First-principles data

r²SCAN+rVV10 run on Ni(111) deposited on IrO2(101) (remark: this method failed its lab check) finished: work of separation = 2.88 J/m², work of adhesion (at most twice the metal's surface energy) = 2.88 J/m², contact angle = 80 degrees
r²SCAN+rVV10 run on monoclinic MoO2(10-1)/orthorhombic YGe(010) junction finished: work of separation = 2.20 J/m², shortest distance across = 2.11 Å, contact potential = 3.61 eV
r²SCAN+rVV10 run on P213 CoSi(100) on I4/mcm Mo5Si3(100) finished: work of separation = 4.26 J/m², shortest distance across = 2.29 Å, contact potential = 0.28 eV
r²SCAN+rVV10 run on I4/mcm Mo5Si3(101) on C2/m Pt3Si(110) finished: work of separation = 4.00 J/m², shortest distance across = 2.40 Å, contact potential = -1.23 eV
r²SCAN+rVV10 run on P4/mmm FePt(100) on R-3c LaAlO3(10-14) (remark: this method failed a lab check: work of separation) finished: work of separation = 1.64 J/m²
r²SCAN+rVV10 run on tetragonal CrO2(100)/orthorhombic PtGe2(110) junction finished: work of separation = 2.06 J/m², shortest distance across = 1.83 Å, contact potential = 1.92 eV
r²SCAN+rVV10 run on Au(001) on NaF(001) (rock salt structure) (remark: this method failed a lab check: a work of adhesion's change between two substrates) finished: work of separation = 0.40 J/m², work of adhesion (at most twice the metal's surface energy) = 0.40 J/m², contact angle = 136 degrees
r²SCAN+rVV10 run on β-Ta2N(10-10)/hexagonal AlN(11-20) junction (remark: this method failed a lab check: work of separation) finished: work of separation = 3.77 J/m²
r²SCAN+rVV10 run on rhombohedral RbLuSe2(0001)/cubic AlAs(111)A junction finished: work of separation = 0.33 J/m², shortest distance across = 3.55 Å, interface dipole = -2.17 eV
r²SCAN+rVV10 run on cubic CoSi2(110)/triclinic Mg2V2O7(001) junction (remark: this method failed a lab check: work of separation) finished: work of separation = 0.86 J/m²
r²SCAN+rVV10 run on cubic TiW(100) [bcc (100)]/PbFCl-type LaSF(001) junction (remark: this method failed a lab check: work of separation) finished: work of separation = 1.64 J/m²
r²SCAN+rVV10 run on CuZn(110) deposited on B-terminated AlB2(10−14) finished: work of separation = 2.57 J/m², work of adhesion (at most twice the metal's surface energy) = 2.57 J/m², contact angle = 54 degrees, spacing = 1.50 Å
r²SCAN+rVV10 run on cubic TiC(100)/trigonal Ge2Sb2Te5(0001) junction (remark: this method failed a lab check: work of separation) finished: work of separation = 0.45 J/m²
r²SCAN+rVV10 run on Fd-3m Si(110) on P42/mnm SnO2(110) finished: work of separation = 2.59 J/m², shortest distance across = 1.69 Å, interface dipole = -0.71 eV
r²SCAN+rVV10 run on tetragonal CaMoO4(001)/t-ZrO2(001) junction finished: work of separation = 2.08 J/m², shortest distance across = 2.36 Å, interface dipole = -0.71 eV
r²SCAN+rVV10 run on cubic CaTe(100)/tetragonal SrO2(001) junction finished: work of separation = 0.40 J/m², shortest distance across = 2.48 Å, interface dipole = 1.06 eV